Calculated properties

crystal; space group; case; method; result; lab value
BaZrRh5As2; P4/mmm; -; DFT (PBE); mean atomic volume 18.7 Å3/atom; -
Si: the Si(001) surface with 1 Ge, 4 O and 1 H added, and 1 Si removed, structure ab68f4; -; -; our DFT code (PBEsol); relative energy (starting structure = 0) -0.10 eV; -
cooperite (platinum(II) sulfide); -; -; r2SCAN+rVV10; "density ρ 10.22 g cm⁻³; formation energy with respect to competing phases -101 meV/atom; energy of cohesion 5.12 eV/atom"; density = 10.04 g/cm³ (300 K), cohesive energy = 921 kJ/mol (heats of formation)
BaLa₃Ni₆Pr₂; P2₁/m, no. 11; (001) slab; RPBE; E_ads(H) from RPBE -0.54 eV; -
Ag₃S₄Ta; P4̄3m, no. 215; -; HSE06 hybrid DFT; calculated bandgap 2.78 eV; -
potassium trichlorostannate (KSnCl₃); P2₁2₁2₁, no. 19; -; a fit to the RPA's screening (on r2SCAN's bands); inverse screening length μ 1.22 Å⁻¹; -
GaAs:Zn (N_Zn = 10^18.05 cm⁻³, T_growth = 700 °C, anion share = 0.7); -; -; VASP (PBEsol with hybrid band edges); "log10 of the hole concentration in cm⁻³ 17.99; base-10 logarithm of the equilibrium solubility in cm⁻³ 19.96; thermodynamic supersaturation -0.751 eV"; -
scheelite hafnium germanate; -; (001) slab; r2SCAN meta-GGA; ionization energy 7.88 eV; -